Calculated properties

[PET-OMAD-S+D3(BJ) (machine-learned potential)] NOClF4 [I4cm], at 4.5 GPa: volume = 12.2 Å³/atom